Simulation summary

alpha-quartz SiO2 (P3221), Ge on Si's site next to interstitial H, charge 0, spin 1/2, about C1 symmetry, nucleus: O with 1 Si at 1.62 Å and 1 Ge at 1.80 Å, 1.8 Å from the atom with the most spin by PBEsol on HSE06 geometries (remark: this charge is never the stable one) => ¹⁷O isotropic hyperfine coupling constant -55.8 MHz, anisotropic ¹⁷O hyperfine coupling constant b (A∥ = a + 2b) -18.8 MHz, e²qQ/h for ¹⁷O -5.07 MHz, net spin within the atom's Voronoi cell 0.113 electrons